Simulation summary

According to PBE0, orthorhombic Au1 Rb1 S2 [Pmmm] has a calculated minimum direct energy gap of 2.731 eV.